Calculated properties

Pt$_{3}$IrAl$_{4}$ in No. 146 (-1% uniaxial strain along [0001]) was studied in revPBE, where its D(E) averaged from about 0.2 eV below to about 0.2 eV above E$_{F}$ equals 0.439 states/eV per atom.
AuGaSeTe in P-6m2 (on the lattice of InGaSeTe) was studied in PBE+D3, where its D(E) averaged from about 0.2 eV below to about 0.2 eV above E$_{F}$ equals 0.419 states/eV per atom.